The point defect C_i^0 in trigonal LaAu2AgAl2 [P-3m1] (24-atom cell, chemical potentials of the pure elements) was studied in SevenNet-l3i5 (machine-learned potential), where its formation energy equals 1.57 eV.
A (10-10)-oriented surface of trigonal Pd7Ag2 [P-31m] (8.3 Å thick layer) was studied in r2SCAN meta-GGA, where its mean nearest-neighbour distance equals 2.698 Å, its extent of the slab's atomic coordinates along the surface normal equals 7.088 Å and its min. internuclear distance equals 2.648 Å.
Within DFT-LDA, a (110)-oriented surface of tetragonal Pt3Zn2 [P4/mmm] (7.9 Å thick layer) (remark: doubtful: it includes the strain energy of another functional's geometry) is found to have a surface energy γ of 2.40 J m-2.
A (100)-oriented surface of orthorhombic InGa4AsSb4 [Imm2] (6.5 Å thick layer) was studied in HSE06 hybrid DFT, where its calculated band gap equals 0.65 eV.
The point defect Ni_Pt^0 in cubic V6PtNi [Pm-3] (32-atom supercell) was studied in DFT (PBEsol), where its density of electronic states g(E) within roughly 0.4 eV on either side of the Fermi level equals 1.292 states/eV per atom.
monoclinic Rb2Li2Zn2TeS3 [C2] was studied in r2SCAN meta-GGA (remark: doubtful), where its orientationally averaged effective hole mass (harmonic average) equals 0.795 m0.
Within r²SCAN+rVV10, orthorhombic Pb2Sn2S3Te [Amm2] is found to have an E_f of -0.56 eV atom⁻¹.
Within DFT (PBEsol), monoclinic InAl2N2As [Cm] is found to have a density of electronic states g(E) within roughly 0.4 eV on either side of the Fermi level of 0.067 states/eV per atom.
The (100) surface of Hf4Rh3Zn [I4/mmm] (6.9 Å film) was studied in r2SCAN meta-GGA, where its density of electronic states g(E) within roughly 0.2 eV on either side of the Fermi level equals 0.562 states/eV per atom.
A (010)-oriented surface of monoclinic Cd2ZnTe3 [Cc] (13.5 Å thick layer) was studied in vdW-DF2, where its electron affinity (EA) equals 4.44 eV.
Ca4H6BrCl [C2/m] was studied in DFT (PBEsol) (remark: doubtful), where its electron effective mass m* equals 0.56 m0.
Within HSE06 hybrid DFT, a (110)-oriented surface of tetragonal TiTaIr2 [P4/mmm] (4.1 Å thick layer) (remark: doubtful: it includes the strain energy of another functional's geometry) is found to have a surface energy γ of 2.83 J m-2.
Within DFT-LDA, the point defect V_Ge^0 (4-fold site) in tetragonal Sr2Au4ZnGe3 [P-4m2] (30-atom supercell) is found to have a density of electronic states g(E) within roughly 0.4 eV on either side of the Fermi level of 0.422 states/eV per atom.
Within r2SCAN meta-GGA, the point defect Ag_i^0 in tetragonal Ba2PdAg3Sb4 [P-4m2] (30-atom cell, chemical potentials of the pure elements) is found to have a formation energy of 0.85 eV.
monoclinic SrCu [C2/m] was studied in OFR2, where its density of electronic states g(E) within roughly 0.4 eV on either side of the Fermi level equals 0.609 states/eV per atom.
Within DFT-LDA, orthorhombic SnSSe [Pccm] is found to have a V/N of 27.6 Å³ per atom.
Within r2SCAN meta-GGA, cubic VMnNiGa [F-43m] is found to have a V/N of 11.8 Å³ per atom.
Within r2SCAN meta-GGA, the point defect Ag_Cu (site 2 of 2) in orthorhombic Cu3VS2Te2 [Cmm2] (1 of 12 replaced) is found to have an a-axis length of 7.857 Å, a unit-cell parameter b of 8.298 Å, a lattice parameter c of 5.626 Å, an average distance from the dopant site to its 6 nearest neighbors of 2.727 Å and a ΔV_atom/V_atom of 2.070 %.
Within SevenNet-l3i5 (machine-learned potential), TlHgInBr3Cl3 [P1] is found to have an aggregate shear-wave velocity VS of 0.932 km s⁻¹ and an elastic-constant Debye temperature TD of 94.59 K.
Within DFT (PBEsol), a (010) slab of TiTaO4 (~11 Å thick, indexed on the ordered crystal's axes) is found to have a magnetization M of 0.17 μ_B/atom.
A (110)-oriented surface of monoclinic NiSn6Bi [C2/m] (3.4 Å thick layer) was studied in DFT (PBEsol), where its density of electronic states g(E) within roughly 0.2 eV on either side of the Fermi level equals 0.566 states/eV per atom.
K2Li2TiSe4 [C222] was studied in r2SCAN meta-GGA, where its strong-absorption edge at α = 10 × 10⁴ cm⁻¹ equals 2.748 eV, its optical reflectance for 589 nm light equals 18.30 %, its refractive index n (λ = 589 nm) equals 2.495, its imaginary part of the refractive index at 589 nm equals 0.013, its refractive index n (λ = 193 nm) equals 2.119 and its imaginary part of the refractive index at 193 nm equals 0.842.
Within DFT (PBEsol), the point defect Vac_Ni^0 in rhombohedral SrNi2V2O8 [R-3] (52-atom supercell) is found to have a net magnetic moment of the simulation cell (spin only) of 0.000 μB and a largest atomic spin magnetic moment of 1.345 μB.
Within HSE06 hybrid DFT, a (11-20)-oriented surface of trigonal AuSnBi [P3m1] (10.5 Å thick layer) is found to have an E_vac − EF of 4.19 eV.